{"compound": "migration of tin in the plane of the coincidence interface between Cu(111) and the Ti-terminated (111) face of TiN", "system": "near-coincidence 4:3 cell, rotated through 30°, TiN layer under -2.4% and -2.4% in-plane strain", "method": "r²SCAN", "remark": "this method missed its lab check; an idealized interface", "E_segr vs the solute in its ground-state site in bulk Cu (<0 = bound) [eV]": -0.36}
{"compound": "Al diffusion along the Σ9 (114)[1-10] symmetric tilt grain boundary in fcc Cu", "method": "RPBE", "remark": "the same calculation in r2SCAN missed its lab check", "E_segr vs the solute in its ground-state site in bulk Cu (<0 = bound) [eV]": -0.03}